Simulation summary

r²SCAN run on W in Im-3m, ordered alloy with Nb on 1 of 16 W sites, neutral W15Nb cell of symmetry Pm-3m (remark: good to about 1 Å³) finished: volume change per Nb atom (from the pure host) = 1.7 Å³